Calculated properties

crystal, symmetry, theory, nearest-neighbour P–O distance [angstrom], nearest-neighbour Nb–O distance [angstrom], nearest-neighbour K–O distance [angstrom]
KNbO(P₂O₇), P2₁/c, r2SCAN, 1.48, 1.72, 2.61